{"formula": "c-boron nitride", "case": "Fe at the B position, charge 0, spin 5/2, about Td symmetry, nucleus: B with 4 N at 1.55 to 1.57 Å, 4.44 Å from the atom with the most spin, mean of 12 alike", "xc": "HSE06 hybrid DFT", "remark": "in a test radical the isotropic part was over 25% off the all-electron value", "smallest-magnitude principal value of the ¹¹B hyperfine tensor [MHz]": -0.33, "principal ¹¹B hyperfine coupling constant with the second-largest absolute value [MHz]": -0.37, "principal ¹¹B hyperfine coupling constant with the largest absolute value [MHz]": 0.51, "core spin-polarisation contribution to the ¹¹B Fermi contact term [MHz]": 0.01}